Relaxed structures from a DFT study of Ce on Ge's site in GeSi3 (P-4m2)

They can include metastable forms and reference structures, such as a clean host or a free molecule. Learned potentials proposed many of the starting structures, and made any amorphous part.

A periodic cell (CeGe11Si36, atomic moments summing to 1.4 μB), relaxed in r2SCAN with forces of up to 0.15 eV/Å left:
48
Lattice="-3.8855 -7.7711 -5.4926 3.8855 -7.7711 5.4926 -7.7711 3.8855 5.4926" pbc="T T T"
Si -1.992 -9.718 -2.747
Si -5.93 -5.895 -2.731
Si -1.872 -5.753 -2.63
Si -1.97 -11.666 -1.433
Si -5.847 -7.827 -1.4
Si -1.946 -7.775 -1.405
Si -5.822 -3.903 -1.438
Si -1.929 -3.8 -1.341
Ge -3.896 -7.761 -0.01
Ge 0.001 -7.678 0.001
Ge -7.801 -3.916 -0.028
Ge -3.905 -3.883 0.031
Ge 0.009 -3.743 0.043
Si -3.874 -9.714 1.366
Si 0.013 -9.62 1.4
Si -7.83 -5.86 1.384
Si -3.903 -5.838 1.407
Si -0.001 -5.731 1.375
Si -7.802 -1.945 1.365
Si -3.898 -1.927 1.393
Si -0.028 -1.779 1.376
Si -0.061 -12.557 2.179
Si -5.838 -9.769 2.675
Si -1.944 -9.717 2.727
Si -5.873 -5.868 2.715
Si -1.942 -5.835 2.731
Si -5.853 -1.988 2.724
Si -1.947 -1.975 2.739
Si 1.95 -9.67 2.761
Si 1.913 -5.864 2.752
Si -5.677 -11.838 3.804
Si -5.837 -7.826 4.05
Si -1.923 -7.788 4.062
Si 2.129 -7.778 4.132
Si -5.854 -3.927 4.06
Si -1.975 -3.905 4.076
Si -5.869 -0.049 4.066
Ge -3.892 -7.789 5.445
Ge 0.083 -7.826 5.384
Ge -7.793 -7.639 5.454
Ge -3.915 -3.92 5.476
Ge -0.02 -3.894 5.471
Ge -3.925 -0.031 5.474
Ce -7.242 -10.743 5.819
Si -3.931 -5.872 6.85
Si 0.01 -5.898 6.768
Si -3.936 -1.972 6.87
Si -1.919 -5.997 8.08

A periodic cell (CeGe11Si36, atomic moments summing to 1.4 μB), relaxed in r2SCAN with forces of up to 0.14 eV/Å left:
48
Lattice="-3.8855 -7.7711 -5.4926 3.8855 -7.7711 5.4926 -7.7711 3.8855 5.4926" pbc="T T T"
Si -2.004 -9.736 -2.726
Si -5.93 -5.896 -2.7
Si -1.868 -5.746 -2.598
Si -1.984 -11.681 -1.415
Si -5.852 -7.839 -1.379
Si -1.956 -7.786 -1.389
Si -5.849 -3.913 -1.397
Si -1.934 -3.806 -1.308
Ge -3.901 -7.782 0.011
Ge -0.011 -7.721 0.025
Ge -7.823 -3.93 -0.009
Ge -3.917 -3.903 0.054
Ge 0.006 -3.8 0.064
Si -3.875 -9.734 1.385
Si 0.009 -9.676 1.422
Si -7.841 -5.877 1.401
Si -3.908 -5.858 1.427
Si -0.004 -5.778 1.405
Si -7.805 -1.955 1.385
Si -3.906 -1.947 1.415
Si -0.063 -1.869 1.42
Si -0.054 -12.561 2.184
Si -5.84 -9.779 2.687
Si -5.88 -5.884 2.731
Si -5.859 -2.005 2.746
Si -1.95 -9.74 2.751
Si 1.951 -9.677 2.796
Si -1.948 -5.855 2.756
Si 1.914 -5.879 2.776
Si -1.972 -2.004 2.779
Si -5.724 -11.836 3.827
Si -5.834 -7.843 4.06
Si -1.916 -7.807 4.083
Si -5.865 -3.947 4.082
Si -1.993 -3.931 4.114
Si -5.876 -0.061 4.08
Si 2.163 -7.78 4.169
Ge 0.096 -7.843 5.408
Ge -3.891 -7.802 5.461
Ge -7.794 -7.699 5.453
Ge -3.934 -3.936 5.507
Ge -0.028 -3.916 5.497
Ge -3.934 -0.046 5.488
Ce -7.204 -10.857 5.965
Si 0.012 -5.917 6.797
Si -3.939 -5.893 6.874
Si -3.939 -1.98 6.889
Si -1.923 -6 8.101

A periodic cell (CeGe11Si36, charge -1, atomic moments summing to 0.9 μB), relaxed in r2SCAN with forces of up to 0.50 eV/Å left:
48
Lattice="-3.8855 -7.7711 -5.4926 3.8855 -7.7711 5.4926 -7.7711 3.8855 5.4926" pbc="T T T"
Si -1.973 -9.786 -2.732
Si -1.937 -5.842 -2.737
Si -5.954 -5.756 -2.607
Si -2.04 -3.862 -1.458
Si -1.985 -11.734 -1.431
Si -5.864 -7.78 -1.408
Si -1.98 -7.81 -1.444
Si -5.926 -3.809 -1.324
Ge -3.904 -7.751 -0.013
Ge -0.033 -7.76 -0.041
Ge -7.921 -3.862 -0.002
Ge -3.931 -3.85 0.021
Ge -0.076 -3.847 -0.049
Ce -0.46 -14.77 0.677
Si -0.056 -9.759 1.313
Si -0.052 -5.794 1.311
Si -3.914 -9.692 1.385
Si -7.822 -5.822 1.384
Si -3.907 -5.803 1.39
Si 0.047 -1.962 1.358
Si -7.814 -1.927 1.375
Si -3.88 -1.9 1.393
Si -0.024 -12.405 2.211
Si -5.854 -9.752 2.725
Si -1.962 -9.705 2.729
Si 1.865 -5.861 2.669
Si -5.858 -5.807 2.699
Si -1.954 -5.804 2.72
Si -5.851 -1.906 2.707
Si -1.911 -1.947 2.717
Si 1.974 -7.831 3.906
Si -5.819 -7.77 3.99
Si -5.86 -3.862 4.034
Si -1.943 -7.75 4.057
Si -1.973 -3.871 4.071
Si -5.889 0.027 4.057
Si -6.079 -11.614 4.176
Ge -7.763 -7.804 5.37
Ge -3.905 -7.765 5.448
Ge 0.04 -7.755 5.431
Ge -3.926 -3.879 5.464
Ge -0.026 -3.872 5.489
Ge -3.949 0 5.477
Si -3.915 -5.827 6.854
Si -0.05 -5.811 6.895
Si -3.924 -1.94 6.871
Si -5.898 -5.863 8.123
Si -2.007 -5.764 8.272

A periodic cell (CeGe11Si36, charge -1, atomic moments summing to 0.9 μB), relaxed in r2SCAN with forces of up to 0.14 eV/Å left:
48
Lattice="-3.8855 -7.7711 -5.4926 3.8855 -7.7711 5.4926 -7.7711 3.8855 5.4926" pbc="T T T"
Si -1.981 -9.759 -2.787
Si -5.87 -5.92 -2.77
Si -1.946 -11.702 -1.474
Si -1.932 -7.808 -1.453
Si -5.808 -3.93 -1.471
Si -5.836 -7.849 -1.445
Si -1.953 -3.838 -1.414
Ge -7.805 -3.947 -0.078
Ge -3.882 -7.794 -0.046
Ge -3.901 -3.902 0.003
Si 0.017 -5.747 1.333
Si -7.793 -1.995 1.33
Si 0.009 -1.776 1.304
Si -3.881 -9.742 1.352
Si 0.019 -9.637 1.362
Si -7.811 -5.879 1.353
Si -3.887 -5.861 1.375
Si -3.871 -1.949 1.373
Si -0.018 -12.435 2.227
Si -5.829 -9.845 2.687
Si -1.935 -9.746 2.698
Si -5.851 -5.893 2.679
Si -1.924 -5.863 2.697
Si -5.837 -2.001 2.685
Si -1.899 -1.997 2.693
Si -9.643 -1.917 2.8
Si -5.823 -11.903 3.902
Si -5.829 -7.855 3.999
Si -1.927 -7.815 4.034
Si -5.832 -3.944 4.015
Si -1.945 -3.926 4.034
Si -5.852 -0.063 4.03
Si 2.11 -7.843 4.074
Ge 0.082 -7.856 5.348
Ge -3.895 -7.824 5.419
Ge -7.765 -7.645 5.411
Ge -3.89 -3.937 5.436
Ge 0.009 -3.921 5.446
Ge -7.757 -3.814 5.448
Ge -3.909 -0.058 5.446
Ge -7.769 0.124 5.48
Ce -7.419 -10.67 5.804
Si 0.049 -5.93 6.746
Si -3.895 -5.892 6.811
Si -3.908 -1.998 6.851
Si -1.881 -5.994 8.059
Si -5.81 -5.823 8.182
Si -5.843 -2.023 8.211

A periodic cell (CeGe23Si72, atomic moments summing to 1.3 μB), relaxed in r2SCAN with forces of up to 0.14 eV/Å left:
96
Lattice="7.7711 0 -10.9852 3.8855 11.6566 -5.4926 7.7711 3.8855 10.9852" pbc="T T T"
Si 9.72 11.643 -12.387
Si 13.582 11.653 -12.383
Si 9.688 7.755 -12.347
Ge 7.749 7.775 -10.953
Ge 11.644 7.773 -10.972
Ge 11.65 11.662 -10.97
Ce 7.819 0.384 -10.008
Si 7.774 5.775 -9.595
Si 11.652 5.83 -9.573
Si 7.749 9.719 -9.562
Si 11.644 9.719 -9.569
Si 15.558 13.608 -9.554
Si 7.773 2.996 -8.923
Si 9.801 1.998 -8.157
Si 9.711 5.831 -8.237
Si 9.695 9.721 -8.236
Si 13.588 9.714 -8.23
Si 13.605 13.599 -8.229
Si 5.852 7.77 -6.939
Si 9.706 7.779 -6.895
Si 13.588 7.772 -6.888
Si 9.685 11.657 -6.88
Si 13.588 11.66 -6.885
Si 5.794 3.92 -6.843
Si 9.736 3.933 -6.833
Si 5.667 11.671 -6.85
Ge 7.762 3.889 -5.471
Ge 7.763 7.765 -5.496
Ge 11.646 7.771 -5.488
Ge 7.699 11.655 -5.528
Ge 11.635 11.66 -5.493
Ge 15.536 11.652 -5.491
Ge 11.677 3.901 -5.446
Si 3.884 1.912 -4.084
Si 7.769 1.95 -4.067
Si 3.876 5.784 -4.074
Si 7.768 5.838 -4.074
Si 11.666 5.847 -4.066
Si 7.758 9.721 -4.106
Si 11.64 9.723 -4.09
Si 15.533 9.715 -4.086
Si 11.653 13.605 -4.087
Si 15.531 13.61 -4.104
Si 3.872 9.295 -3.961
Si 9.695 9.71 -2.75
Si 13.585 9.718 -2.75
Si 17.481 9.726 -2.752
Si 5.819 1.931 -2.738
Si 5.821 5.825 -2.74
Si 9.715 5.827 -2.739
Si 13.598 5.79 -2.733
Si 5.837 9.672 -2.731
Si 13.596 13.593 -2.747
Si 17.456 13.554 -2.735
Si 1.984 3.866 -1.46
Si 5.825 3.883 -1.397
Si 9.721 3.889 -1.391
Si 5.826 7.751 -1.366
Si 9.701 7.771 -1.397
Si 13.557 7.759 -1.441
Si 9.706 11.656 -1.409
Si 13.595 11.66 -1.396
Si 13.749 3.9 -1.33
Ge 15.548 7.791 -0.145
Ge 3.88 3.887 0
Ge 7.773 3.885 0.001
Ge 11.705 3.881 -0.038
Ge 7.771 7.762 0.021
Ge 11.647 7.774 0.004
Ge 7.775 11.663 0.004
Ge 11.645 11.659 -0.001
Ge 15.531 15.52 -0.004
Si 3.897 1.937 1.391
Si 7.764 5.822 1.418
Si 11.636 5.819 1.388
Si 7.754 9.714 1.408
Si 11.645 9.722 1.406
Si 11.649 13.596 1.414
Si 5.826 1.945 2.749
Si 9.698 9.707 2.743
Si 13.597 9.697 2.731
Si 5.821 5.822 2.757
Si 9.708 5.824 2.754
Si 13.515 5.867 2.813
Si 9.725 13.632 2.782
Si 13.584 13.637 2.762
Si 5.826 3.886 4.104
Si 9.708 3.881 4.09
Si 9.701 7.771 4.098
Si 9.691 11.657 4.071
Ge 11.661 11.498 5.395
Ge 7.771 3.88 5.5
Ge 11.623 7.737 5.532
Ge 7.759 7.768 5.495
Si 7.767 5.831 6.9
Si 9.721 5.779 8.224

A periodic cell (CeGe23Si72, atomic moments summing to 1.4 μB), relaxed in r2SCAN with forces of up to 0.21 eV/Å left:
96
Lattice="7.7711 0 -10.9852 3.8855 11.6566 -5.4926 7.7711 3.8855 10.9852" pbc="T T T"
Si 9.733 11.64 -12.396
Si 13.582 11.644 -12.382
Si 9.678 7.759 -12.341
Ge 11.641 7.773 -10.972
Ge 11.652 11.66 -10.964
Ce 7.815 0.353 -10.013
Si 7.767 5.79 -9.587
Si 11.653 5.831 -9.569
Si 7.752 9.721 -9.572
Si 11.642 9.711 -9.567
Si 15.555 13.605 -9.555
Si 7.77 2.99 -8.917
Si 9.8 1.995 -8.152
Si 9.71 5.83 -8.232
Si 9.693 9.729 -8.232
Si 13.591 9.719 -8.235
Si 5.848 7.773 -6.932
Si 9.705 7.78 -6.9
Si 13.586 7.775 -6.894
Si 5.675 11.664 -6.859
Si 9.699 11.665 -6.883
Si 13.592 11.658 -6.888
Si 5.794 3.922 -6.844
Si 9.741 3.929 -6.828
Ge 7.762 3.893 -5.467
Ge 7.764 7.768 -5.492
Ge 11.644 7.771 -5.493
Ge 7.708 11.653 -5.538
Ge 11.645 11.658 -5.488
Ge 15.538 11.652 -5.487
Ge 11.683 3.91 -5.435
Si 3.885 1.914 -4.1
Si 7.769 1.948 -4.069
Si 3.866 5.776 -4.072
Si 7.768 5.836 -4.07
Si 11.671 5.853 -4.061
Si 7.762 9.722 -4.105
Si 11.642 9.714 -4.094
Si 15.529 9.705 -4.091
Si 11.651 13.598 -4.085
Si 15.536 13.607 -4.105
Si 3.878 9.301 -3.978
Si 1.956 1.896 -2.757
Si 13.584 9.72 -2.75
Si 5.815 1.943 -2.743
Si 9.717 1.946 -2.734
Si 5.816 5.833 -2.739
Si 9.717 5.829 -2.735
Si 13.598 5.793 -2.724
Si 5.836 9.668 -2.732
Si 9.7 9.714 -2.747
Si 17.468 9.727 -2.74
Si 13.6 13.595 -2.749
Si 17.466 13.55 -2.738
Si 1.982 3.863 -1.452
Si 5.825 3.887 -1.398
Si 9.712 3.888 -1.389
Si 5.83 7.754 -1.361
Si 9.705 7.772 -1.398
Si 13.561 7.761 -1.439
Si 9.708 11.657 -1.407
Si 13.593 11.657 -1.399
Si 13.744 3.896 -1.33
Ge 15.545 7.8 -0.13
Ge 3.882 3.893 0.006
Ge 7.767 3.883 0.006
Ge 11.698 3.882 -0.042
Ge 7.776 7.752 0.024
Ge 11.65 7.776 0.002
Ge 7.775 11.666 0.005
Ge 11.649 11.662 0
Ge 15.511 11.659 0.036
Ge 15.54 15.524 -0.016
Si 3.894 1.931 1.384
Si 7.771 5.813 1.422
Si 11.63 5.816 1.382
Si 7.755 9.708 1.397
Si 11.645 9.718 1.4
Si 11.648 13.598 1.408
Si 9.698 9.709 2.737
Si 13.591 9.705 2.735
Si 5.823 1.949 2.753
Si 5.825 5.827 2.757
Si 9.712 5.822 2.761
Si 13.509 5.872 2.813
Si 9.726 13.637 2.78
Si 13.582 13.635 2.758
Si 5.823 3.888 4.104
Si 9.706 3.875 4.091
Si 9.699 7.771 4.093
Si 9.686 11.655 4.063
Ge 11.654 11.494 5.397
Ge 7.768 3.889 5.502
Ge 11.619 7.742 5.524
Ge 7.758 7.762 5.493
Si 7.767 5.831 6.907

A periodic cell (CeGe23Si72, charge -1, atomic moments summing to 0.9 μB), relaxed in r2SCAN:
96
Lattice="7.7711 0 -10.9852 3.8855 11.6566 -5.4926 7.7711 3.8855 10.9852" pbc="T T T"
Si 9.709 5.831 -13.715
Si 9.748 9.661 -13.744
Si 9.685 7.766 -12.358
Si 9.734 11.628 -12.405
Si 13.59 11.629 -12.397
Ge 7.756 7.767 -10.957
Ge 11.647 7.773 -10.981
Ge 7.785 11.638 -10.994
Ge 11.659 11.662 -10.974
Ce 7.826 0.586 -10.14
Si 7.776 5.797 -9.581
Si 11.657 5.837 -9.569
Si 7.76 9.712 -9.579
Si 11.649 9.713 -9.574
Si 15.559 13.598 -9.564
Si 7.783 3.135 -8.76
Si 9.805 1.977 -8.158
Si 5.833 5.826 -8.245
Si 9.717 5.838 -8.23
Si 5.826 9.729 -8.234
Si 9.701 9.728 -8.236
Si 13.596 9.714 -8.234
Si 13.611 13.599 -8.225
Si 5.819 3.916 -6.857
Si 5.834 7.766 -6.919
Si 9.713 7.784 -6.9
Si 13.594 7.771 -6.889
Si 5.705 11.645 -6.891
Si 9.7 11.661 -6.88
Si 13.604 11.654 -6.885
Si 9.724 3.922 -6.846
Ge 3.873 3.871 -5.467
Ge 7.768 3.894 -5.45
Ge 7.766 7.768 -5.493
Ge 11.648 7.774 -5.492
Ge 7.712 11.646 -5.531
Ge 11.652 11.656 -5.489
Ge 15.551 11.656 -5.485
Ge 11.674 3.908 -5.446
Si 3.894 1.925 -4.109
Si 7.774 1.944 -4.062
Si 3.873 5.776 -4.065
Si 7.772 5.838 -4.059
Si 11.675 5.852 -4.068
Si 3.885 9.503 -4.13
Si 7.756 9.716 -4.095
Si 11.653 9.714 -4.087
Si 15.543 9.707 -4.087
Si 11.665 13.598 -4.085
Si 15.562 13.607 -4.092
Si 1.973 1.897 -2.76
Si 5.8 9.664 -2.762
Si 13.614 13.596 -2.75
Si 5.819 1.939 -2.738
Si 5.821 5.83 -2.728
Si 9.726 5.832 -2.732
Si 13.598 5.797 -2.732
Si 9.703 9.709 -2.749
Si 13.599 9.715 -2.744
Si 9.721 13.601 -2.74
Si 1.972 3.857 -1.438
Si 5.826 3.883 -1.392
Si 9.724 3.886 -1.387
Si 13.731 3.882 -1.366
Si 5.835 7.765 -1.374
Si 9.718 7.772 -1.39
Si 13.585 7.756 -1.427
Si 9.711 11.651 -1.406
Si 13.604 11.659 -1.401
Ge 15.551 7.777 -0.081
Ge 3.881 3.89 0.011
Ge 7.773 3.883 0.006
Ge 11.709 3.877 -0.039
Ge 7.777 7.756 0.02
Ge 11.666 7.772 0.01
Ge 7.769 11.658 0.001
Ge 11.656 11.654 -0.004
Si 3.903 1.926 1.391
Si 7.774 5.816 1.421
Si 11.645 5.809 1.39
Si 7.767 9.708 1.404
Si 11.657 9.717 1.41
Si 11.657 13.588 1.407
Si 9.708 9.706 2.744
Si 5.828 5.823 2.759
Si 9.718 5.823 2.758
Si 13.527 5.857 2.811
Si 9.728 13.617 2.769
Si 5.829 3.884 4.108
Si 9.722 3.877 4.093
Si 9.712 7.768 4.099
Si 9.712 11.647 4.078
Ge 7.78 3.881 5.5
Ge 7.768 7.76 5.497
Ge 11.662 11.518 5.451
Si 7.777 5.824 6.909

A periodic cell (CeGe23Si72, charge +1, atomic moments summing to 0.9 μB), relaxed in r2SCAN:
96
Lattice="7.7711 0 -10.9852 3.8855 11.6566 -5.4926 7.7711 3.8855 10.9852" pbc="T T T"
Ce 11.618 11.646 -15.484
Si 9.745 11.659 -12.394
Si 13.56 11.656 -12.395
Si 9.685 7.731 -12.325
Ge 11.648 7.766 -10.959
Ge 11.653 11.657 -10.956
Si 11.659 5.821 -9.566
Si 7.765 5.88 -9.577
Si 7.757 9.745 -9.572
Si 11.645 9.709 -9.562
Si 15.54 13.596 -9.584
Si 7.771 2.606 -9.284
Si 9.761 2.003 -8.192
Si 9.711 5.836 -8.233
Si 9.696 9.726 -8.231
Si 13.594 9.716 -8.234
Si 5.867 7.784 -6.941
Si 9.711 7.78 -6.894
Si 13.592 7.771 -6.896
Si 9.689 11.66 -6.881
Si 13.584 11.659 -6.894
Si 5.803 3.926 -6.833
Si 9.729 3.929 -6.837
Si 5.656 11.658 -6.829
Ge 7.767 3.887 -5.467
Ge 11.68 3.903 -5.458
Ge 7.77 7.759 -5.491
Ge 11.652 7.773 -5.493
Ge 15.532 11.647 -5.496
Ge 7.701 11.658 -5.53
Ge 11.638 11.658 -5.494
Si 3.872 1.914 -4.083
Si 7.765 1.947 -4.067
Si 3.877 5.778 -4.093
Si 7.773 5.829 -4.072
Si 11.673 5.846 -4.07
Si 7.768 9.716 -4.115
Si 11.641 9.717 -4.1
Si 15.53 9.706 -4.098
Si 11.649 13.598 -4.094
Si 15.531 13.603 -4.117
Si 3.875 9.028 -3.769
Si 9.701 9.713 -2.75
Si 13.583 9.723 -2.761
Si 17.475 9.721 -2.757
Si 13.595 13.6 -2.754
Si 5.811 1.934 -2.742
Si 9.719 1.945 -2.741
Si 5.822 5.818 -2.745
Si 9.723 5.826 -2.74
Si 13.611 5.799 -2.731
Si 5.872 9.652 -2.698
Si 17.424 13.537 -2.694
Si 1.983 3.874 -1.451
Si 5.832 3.877 -1.401
Si 9.731 3.886 -1.395
Si 13.748 3.879 -1.37
Si 9.706 7.769 -1.406
Si 13.562 7.772 -1.441
Si 9.708 11.657 -1.418
Si 13.585 11.659 -1.409
Si 5.836 7.724 -1.348
Ge 15.546 7.941 -0.137
Ge 3.887 3.895 -0.002
Ge 7.78 3.882 -0.003
Ge 11.721 3.886 -0.042
Ge 7.788 7.749 0.027
Ge 11.65 7.78 -0.005
Ge 7.768 11.659 -0.021
Ge 11.645 11.66 -0.007
Ge 15.501 11.699 0.027
Si 3.887 1.94 1.379
Si 7.778 5.808 1.416
Si 11.65 5.825 1.377
Si 7.751 9.711 1.388
Si 11.647 9.719 1.395
Si 11.654 13.593 1.401
Si 5.82 1.947 2.744
Si 9.698 9.711 2.726
Si 13.589 9.708 2.739
Si 9.714 13.627 2.744
Si 5.833 5.825 2.756
Si 9.722 5.822 2.75
Si 13.546 5.893 2.794
Si 13.585 13.65 2.757
Si 9.668 11.662 4.045
Si 5.829 3.884 4.095
Si 9.706 3.88 4.083
Si 9.699 7.771 4.08
Ge 11.654 11.495 5.351
Ge 7.771 3.883 5.498
Ge 11.652 3.885 5.47
Ge 11.615 7.73 5.514
Ge 7.763 7.763 5.488
Si 7.77 5.829 6.897
Si 9.704 5.778 8.249

A periodic cell (CeGe23Si72, atomic moments summing to 1.3 μB), relaxed in r2SCAN with forces of up to 0.11 eV/Å left:
96
Lattice="7.7711 0 -10.9852 3.8855 11.6566 -5.4926 7.7711 3.8855 10.9852" pbc="T T T"
Si 9.737 9.687 -13.752
Si 9.736 7.759 -12.417
Si 9.712 11.606 -12.375
Si 13.608 11.641 -12.372
Ge 11.655 7.773 -10.989
Ge 11.657 11.662 -10.98
Ce 8.313 0.884 -10.674
Si 11.654 5.844 -9.573
Si 7.777 5.909 -9.575
Si 7.809 9.701 -9.638
Si 11.662 9.719 -9.579
Si 15.572 13.618 -9.553
Si 7.714 2.938 -8.832
Si 9.717 5.848 -8.228
Si 9.712 9.719 -8.246
Si 13.605 9.717 -8.237
Si 13.612 13.601 -8.235
Si 9.791 1.993 -8.117
Si 6.02 11.511 -7.189
Si 5.836 3.864 -6.906
Si 5.812 7.734 -6.885
Si 9.715 7.792 -6.886
Si 13.598 7.775 -6.896
Si 9.725 11.668 -6.898
Si 13.611 11.662 -6.893
Si 9.746 3.947 -6.819
Ge 3.881 0.013 -5.486
Ge 3.892 3.931 -5.477
Ge 7.767 3.889 -5.468
Ge 3.884 7.837 -5.467
Ge 7.764 7.766 -5.498
Ge 11.66 7.782 -5.49
Ge 7.762 11.633 -5.513
Ge 11.665 11.666 -5.494
Ge 15.555 11.663 -5.493
Ge 11.692 3.918 -5.438
Si 7.779 1.945 -4.074
Si 3.91 1.978 -4.102
Si 7.769 5.841 -4.072
Si 3.897 5.878 -4.089
Si 11.674 5.866 -4.061
Si 7.738 9.703 -4.083
Si 11.65 9.729 -4.091
Si 15.542 9.716 -4.097
Si 3.869 9.848 -4.137
Si 11.655 13.615 -4.096
Si 15.554 13.616 -4.095
Si 5.782 9.702 -2.754
Si 9.697 9.709 -2.762
Si 13.599 9.721 -2.758
Si 9.709 13.593 -2.752
Si 13.604 13.607 -2.76
Si 5.831 1.953 -2.738
Si 5.825 5.845 -2.734
Si 9.719 5.828 -2.741
Si 13.603 5.796 -2.723
Si 1.965 3.874 -1.421
Si 5.84 3.9 -1.398
Si 9.737 3.887 -1.398
Si 5.838 7.785 -1.385
Si 9.709 7.775 -1.403
Si 13.579 7.773 -1.426
Si 9.698 11.647 -1.416
Si 13.601 11.669 -1.418
Si 13.762 3.896 -1.322
Ge 15.573 11.678 -0.061
Ge 3.892 3.903 0
Ge 7.788 3.899 -0.002
Ge 11.717 3.876 -0.045
Ge 7.777 7.781 0.012
Ge 11.654 7.778 -0.001
Ge 15.531 7.9 -0.046
Ge 11.647 11.647 -0.029
Ge 7.782 11.67 0.019
Si 3.876 1.954 1.387
Si 7.773 5.84 1.411
Si 11.632 5.814 1.367
Si 7.781 9.725 1.418
Si 11.652 9.724 1.401
Si 11.635 13.584 1.374
Si 13.629 13.443 2.613
Si 5.829 5.826 2.748
Si 9.717 5.834 2.747
Si 13.596 9.698 2.735
Si 13.499 5.766 2.783
Si 9.721 9.728 2.757
Si 9.738 13.637 2.78
Si 5.821 3.888 4.091
Si 9.72 3.891 4.086
Si 9.726 7.784 4.093
Si 9.732 11.679 4.094
Ge 7.776 3.878 5.479
Ge 7.775 7.772 5.482
Si 7.749 5.83 6.881
Si 9.719 5.809 8.186
Si 9.722 9.705 8.215

A periodic cell (CeGe23Si72, atomic moments summing to 1.4 μB), relaxed in r2SCAN with forces of up to 0.16 eV/Å left:
96
Lattice="7.7711 0 -10.9852 3.8855 11.6566 -5.4926 7.7711 3.8855 10.9852" pbc="T T T"
Si 9.746 9.682 -13.746
Si 9.725 7.749 -12.41
Si 9.711 11.606 -12.377
Si 13.605 11.635 -12.369
Ge 11.654 7.778 -10.989
Ge 11.654 11.665 -10.977
Ce 8.322 0.885 -10.674
Si 11.656 5.843 -9.577
Si 7.772 5.903 -9.572
Si 7.808 9.703 -9.641
Si 11.658 9.718 -9.578
Si 15.572 13.616 -9.557
Si 7.719 2.928 -8.839
Si 9.719 5.845 -8.231
Si 9.709 9.726 -8.241
Si 13.604 9.719 -8.239
Si 9.797 1.988 -8.118
Si 6.017 11.51 -7.184
Si 5.835 3.869 -6.905
Si 5.816 7.738 -6.886
Si 9.716 7.787 -6.894
Si 13.599 7.776 -6.897
Si 9.727 11.676 -6.902
Si 13.612 11.66 -6.895
Si 9.752 3.941 -6.824
Ge 3.883 0.023 -5.488
Ge 3.894 3.936 -5.493
Ge 7.77 3.895 -5.471
Ge 3.885 7.827 -5.469
Ge 7.768 7.773 -5.497
Ge 11.657 7.783 -5.493
Ge 7.766 11.631 -5.52
Ge 11.666 11.668 -5.494
Ge 15.556 11.668 -5.492
Ge 11.696 3.923 -5.437
Si 7.781 1.948 -4.076
Si 3.911 1.989 -4.113
Si 7.769 5.84 -4.074
Si 3.887 5.863 -4.087
Si 11.681 5.867 -4.06
Si 7.739 9.705 -4.081
Si 11.649 9.724 -4.097
Si 15.54 9.712 -4.104
Si 3.868 9.827 -4.146
Si 11.656 13.61 -4.092
Si 15.562 13.613 -4.092
Si 5.779 9.704 -2.756
Si 9.7 9.713 -2.759
Si 13.597 9.725 -2.76
Si 13.61 13.611 -2.76
Si 9.728 1.949 -2.741
Si 5.83 1.964 -2.743
Si 9.721 5.831 -2.742
Si 13.605 5.796 -2.716
Si 5.823 5.856 -2.736
Si 9.708 13.596 -2.749
Si 1.962 3.861 -1.411
Si 5.837 3.906 -1.403
Si 9.728 3.889 -1.397
Si 5.842 7.789 -1.383
Si 9.71 7.774 -1.405
Si 13.579 7.775 -1.43
Si 9.703 11.648 -1.414
Si 13.604 11.667 -1.422
Si 13.746 3.891 -1.318
Ge 3.894 3.9 0.003
Ge 7.779 3.897 0.001
Ge 11.705 3.879 -0.04
Ge 7.78 7.779 0.017
Ge 11.655 7.778 -0.003
Ge 15.526 7.898 -0.043
Ge 11.653 11.65 -0.027
Ge 7.781 11.674 0.018
Ge 15.566 11.677 -0.049
Si 3.877 1.943 1.384
Si 7.773 5.833 1.411
Si 11.626 5.814 1.368
Si 7.781 9.724 1.413
Si 11.653 9.72 1.395
Si 11.633 13.582 1.375
Si 13.628 13.449 2.616
Si 5.828 5.831 2.748
Si 9.714 5.838 2.749
Si 13.592 9.701 2.741
Si 13.496 5.773 2.783
Si 9.724 9.731 2.754
Si 9.735 13.64 2.784
Si 5.826 3.889 4.091
Si 9.721 3.892 4.083
Si 9.723 7.785 4.09
Si 9.731 11.676 4.093
Ge 7.779 3.882 5.484
Ge 7.775 7.766 5.486
Si 7.756 5.825 6.892
Si 9.734 5.807 8.19
Si 9.712 9.697 8.224
